Be/Ge co-substituted wurtzite GaN with cation-site fractions of 16.7% Be and 16.7% Ge, no applied stress, one SQS realization with cell contents Ga32Be8Ge8N48 by PBEsol (remark: not checked against measurements) => κ_⊥ (static, perpendicular to c, fixed strain) 10.47, static dielectric tensor component ε_33 at fixed strain 11.58
wurtzite ZnO with cerium substituted on 4.17% of cation sites and a compensating cation-vacancy concentration of 4.17% of cation sites, no applied stress, one SQS realization with cell contents Zn44Ce2O48 by LDA (remark: not checked against measurements) => κ_⊥ (static, perpendicular to c, fixed strain) 10.72, static dielectric tensor component ε_33 at fixed strain 11.37
wurtzite Zn0.67Mg0.33O with Ti on 4.17% of the cation sites and compensating vacancies on 4.17% of the cation sites, stress-free, one quasi-random Zn28Mg16Ti2O48 cell by LDA (remark: not checked against measurements) => κ_⊥ (static, perpendicular to c, fixed strain) 7.72, static dielectric tensor component ε_33 at fixed strain 14.45
wurtzite Zn0.67Mg0.33O with indium substituted on 4.17% of cation sites and a compensating cation-vacancy concentration of 2.08% of cation sites, no applied stress, one SQS realization with cell contents Zn29Mg16In2O48 by r2SCAN (remark: not checked against measurements) => κ_⊥ (static, perpendicular to c, fixed strain) 7.41, static dielectric tensor component ε_33 at fixed strain 9.86
w-Al0.67Sc0.33N with 8.33% As on the anion sublattice, no applied stress, one SQS realization with cell contents Al32Sc16N44As4 by r²SCAN+rVV10 => κ_⊥ (static, perpendicular to c, fixed strain) 10.78, static dielectric tensor component ε_33 at fixed strain 13.92
wurtzite GaN with Sr on 8.33% of the cation sites and Sn on 8.33% of the cation sites, stress-free, one quasi-random Ga40Sr4Sn4N48 cell by r²SCAN+rVV10 (remark: not checked against measurements) => κ_⊥ (static, perpendicular to c, fixed strain) 10.68, static dielectric tensor component ε_33 at fixed strain 11.94